Computed values

According to r2SCAN meta-GGA, CaPtZn [P63/mmc] has a NN Pt–Zn separation of 2.50 angstrom and a NN Ca–Pt separation of 3.15 angstrom.
According to r2SCAN meta-GGA, Pd2Pt2Sn [C2/m] has a NN Pd–Sn separation of 2.76 angstrom and a minimum Pt–Pt interatomic distance of 2.77 angstrom.
At the r2SCAN meta-GGA level, Sc5Zr [Amm2] shows a NN Sc–Zr separation of 3.22 angstrom and a minimum Sc–Sc interatomic distance of 3.23 angstrom.
According to r²SCAN+rVV10, C14H13BrN2O2S [P-1] has a NN H–N separation of 1.03 angstrom, a NN C–H separation of 1.08 angstrom, a NN C–N separation of 1.28 angstrom, a minimum C–C interatomic distance of 1.38 angstrom, a NN O–S separation of 1.43 angstrom and a NN C–Br separation of 1.90 angstrom.
At the r2SCAN meta-GGA level, HfZr2Au [P4/mmm] shows a NN Zr–Au separation of 2.99 angstrom and a NN Hf–Zr separation of 3.15 angstrom.
At the r²SCAN+rVV10 level, C15H13ClN2O2 [Cc] shows a NN C–Cl separation of 1.74 angstrom.
According to r²SCAN+U, NaAgPuCl6 [P-31c] has a NN Pu–Cl separation of 2.62 angstrom, a NN Ag–Cl separation of 2.76 angstrom and a NN Na–Cl separation of 2.78 angstrom.
At the r2SCAN meta-GGA level, ZrTaN3 [Pnma] shows a NN Ta–N separation of 2.06 angstrom and a NN Zr–N separation of 2.17 angstrom.
At the r2SCAN meta-GGA level, Rh2InAs [P21/c] shows a NN Rh–As separation of 2.39 angstrom and a NN Rh–In separation of 2.72 angstrom.
At the r2SCAN meta-GGA level, RbLiCmO3 [Cmcm] shows a NN Li–O separation of 1.91 angstrom, a minimum Cm–O interatomic distance of 2.25 angstrom and a NN Rb–O separation of 3.01 angstrom.
At the r2SCAN meta-GGA level, Ca2Ag3ZnAl4 [P-4m2] shows a NN Ag–Al separation of 2.56 angstrom, a NN Zn–Al separation of 2.59 angstrom and a NN Ca–Ag separation of 3.29 angstrom.
According to r2SCAN meta-GGA, CsNa(ClO3)2 [C2/c] has a NN Cl–O separation of 1.47 angstrom, a NN Na–O separation of 2.36 angstrom and a NN Cs–O separation of 3.09 angstrom.
According to r2SCAN meta-GGA, La2Pd4Al3Sn [P-4m2] has a NN Pd–Al separation of 2.49 angstrom, a NN Pd–Sn separation of 2.66 angstrom and a NN La–Pd separation of 3.34 angstrom.
At the r²SCAN+rVV10 level, C17H16N2S [P-1] shows a NN C–H separation of 1.08 angstrom, a NN C–N separation of 1.16 angstrom, a minimum C–C interatomic distance of 1.36 angstrom and a NN C–S separation of 1.70 angstrom.
At the r²SCAN+rVV10 level, Cs3Mg2Br5Cl2 [I4/mmm] shows a NN Mg–Cl separation of 2.45 angstrom, a NN Mg–Br separation of 2.67 angstrom, a NN Cs–Cl separation of 3.43 angstrom and a NN Cs–Br separation of 3.63 angstrom.
According to r2SCAN meta-GGA, Ta6RuGa [Pm-3] has a minimum Ta–Ta interatomic distance of 2.54 angstrom, a NN Ta–Ru separation of 2.87 angstrom and a NN Ta–Ga separation of 2.88 angstrom.
At the r2SCAN meta-GGA level, K2UPuO6 [Fm-3m] shows a NN U–O separation of 2.08 angstrom, a NN Pu–O separation of 2.22 angstrom and a NN K–O separation of 3.04 angstrom.
According to r2SCAN meta-GGA, RhTeS [P21/c] has a NN Rh–S separation of 2.41 angstrom and a NN Rh–Te separation of 2.63 angstrom.
At the r2SCAN meta-GGA level, NbVPt2 [P4/mmm] shows a NN Nb–V separation of 2.74 angstrom and a minimum Pt–Pt interatomic distance of 2.74 angstrom.
At the r2SCAN meta-GGA level, HfZrNi4In2 [P-6m2] shows a minimum Ni–Ni interatomic distance of 2.50 angstrom, a NN Ni–In separation of 2.57 angstrom, a NN Hf–Ni separation of 2.71 angstrom and a NN Zr–Ni separation of 2.74 angstrom.
At the r2SCAN meta-GGA level, Sr2MgCu4Si3 [P-4m2] shows a NN Cu–Si separation of 2.41 angstrom, a NN Mg–Cu separation of 2.54 angstrom and a NN Sr–Cu separation of 3.20 angstrom.
According to r2SCAN meta-GGA, ErNiAl2 [Cmcm] has a NN Ni–Al separation of 2.44 angstrom and a NN Er–Ni separation of 2.78 angstrom.
According to r²SCAN+rVV10, Cs2TlCu2Br7 [I4/mmm] has a NN Cu–Br separation of 2.52 angstrom, a NN Tl–Br separation of 3.51 angstrom and a NN Cs–Br separation of 3.61 angstrom.
At the r2SCAN meta-GGA level, MgHfZn3 [Cmcm] shows a minimum Zn–Zn interatomic distance of 2.45 angstrom, a NN Mg–Zn separation of 2.83 angstrom and a NN Hf–Zn separation of 2.88 angstrom.